Calculated properties

Within HSE06, V_O containing one H in amorphous In_1Ga_1Zn_2O_x (average of 4 sites, each surrounded by 2 Ga + 1 Zn) (remark: a learned potential made the glass; not checked against measurements; leaves out levels buried in the valence band; some of its traps are shallow in r2SCAN, and may ionise in a larger cell) is found to have a filled KS defect level vs. CBM, q = -1 of -1.05 eV.

the gas-phase reaction PtCl2(tmeda) → PtCl2 + tmeda (tmeda: tetramethylethylenediamine) was studied in a collision-limit estimate on ωB97M(2)//PBE0-D3(BJ) (remark: not checked against measurements; spin-orbit coupling is treated only roughly), where its log10 k∞ (s⁻¹), upper bound, 200 °C equals -18.4, its log10 k∞ (s⁻¹), upper bound, 300 °C equals -11.8 and its log10 k∞ (s⁻¹), upper bound, 400 °C equals -7.2.

Within r2SCAN+rVV10//rev-vdW-DF2, the formation of HI* and Al* from AlI* and H* on the Al-terminated Al3Ta (110) facet (remark: this method puts whole depositions too far uphill; the surface itself rearranges) is found to have a reaction energy relative to isolated adsorbed species, without coadsorbate interactions of 1.13 eV.

Within ωB97M-V//ωB97X-D3(BJ), gaseous SeBr (name: selenium monobromide) (remark: not checked against measurements) is found to have an IP_vert of 9.21 eV, an adiabatic ionization potential of 9.13 eV, a vertical EA of 2.29 eV, an adiabatic EA of 2.41 eV and a vertical detachment energy of the anion of 2.49 eV.

Within HSE06 + transition-state theory with r2SCAN prefactors, H interstitial in amorphous In-Ga-Zn-O (In:Ga:Zn = 1:4:1) (174-atom supercell, sample 1) (remark: a learned potential made the glass; the activation energy is too high, to judge by measurements) is found to have an Ea(D) of the defect (q = +1, 100–400 °C) of 1.16 eV and a log D0 (base 10, D0 in cm²/s) from the Arrhenius relation D = D0 exp(-Ea/kT), q = +1, 100 to 400 °C of -1.8.

the gas-phase reaction Ru(CH2CHCH2)2(cod) → Ru(cyclo[CH2CH2CHCHCH2CHCHCH])(CH2CHCH2) + CH3CHCH2 (cod: 1,5-cyclooctadiene) was studied in PBE0-D3(BJ), where its TS imaginary mode frequency (absolute value) equals 1699 cm-1, its stretched C-H bond length in the TS geometry (bond breaking) equals 1.473 Å, its stretched Ru-C bond length in the TS geometry (bond breaking) equals 2.251 Å and its C–H distance in the transition state, forming bond equals 1.608 Å.

Within HSE06 on r2SCAN geometries, an In atom (neighbours O at 2.10, 2.16, 2.17, 2.20 and 2.21 Å; nearest metal Zn at 3.05 Å; 2.19 Å from the defect) at an O vacancy (charge +1; the missing O was bonded to 3 In; nearest metals In at 2.2 Å, In at 2.2 Å, In at 2.4 Å, Zn at 3.2 Å and Zn at 3.4 Å) in amorphous indium zinc oxide with an atomic In:Zn ratio of 1:1 (remark: not checked against measurements; a learned potential made the glass; it may ionize in a larger cell; this method's Ga and In couplings were 30 to 70% too small in two measured radicals; the isotropic part lacks core polarization; this form is never the stable one in HSE06) is found to have a ¹¹⁵In hyperfine tensor average (Axx + Ayy + Azz)/3 of 1048 MHz, a ¹¹⁵In hyperfine coupling tensor principal component (smallest in magnitude) of 1013 MHz, an A_mid(¹¹⁵In) (hyperfine principal value of intermediate magnitude) of 1015 MHz and a principal value of A(¹¹⁵In) with the largest magnitude of 1116 MHz.

Within transition-state theory on optB88-vdW//r2SCAN+rVV10, the reaction Mo(CO)6 → Mo(CO)5* + CO at a full inhibitor layer of butyltrihydroxysilane (bound by Si(nBu)(OH)3 + NH2* → SiC4H11O3* + NH3; 3.4 per nm²) on amorphous Si3N4 with surface densities of 4.3 NH2 and 4.3 NH per nm² (lateral cell area 1.16 nm², under 10 Pa of gas) (remark: not checked against measurements; from a constrained structure, not a true saddle; its edge-sharing tetrahedra may be unusually reactive; one patch of a glass that a learned potential made; the slab has a lower form; with estimated vibrations) is found to have a common logarithm of the forward reaction rate coefficient (per second, from the adsorbed state) at 250 °C of -29.5.